| Crystal | Space group | Case | Method | Surface energy [J/m²] |
|---|---|---|---|---|
| tetragonal Sr2IrVO6(100) surface | I4/m, No. 87 | - | r2SCAN+U | 1.28 |
| X1-Tb2SiO5(100) surface | - | - | r2SCAN | 0.86 |
| PtGa3 | Cmcm | (150) surface | r2SCAN | 0.79 |
| rhombohedral KNdS2(10-17) surface | R-3m, No. 166 | - | r2SCAN+rVV10 | 0.59 |
| hexagonal Mo2Tc2C3(20-27) surface | P63/mmc, No. 194 | - | r2SCAN | 3.40 |
| triclinic Bi3V2Br4(001) surface | P-1, No. 2 | - | r2SCAN+rVV10 | 0.10 |
| marcasite-type OsAs2(001) surface | - | - | r2SCAN+rVV10 | 2.03 |
| monoclinic GaV3O9(100) surface | C2/c, No. 15 | - | r2SCAN | 0.65 |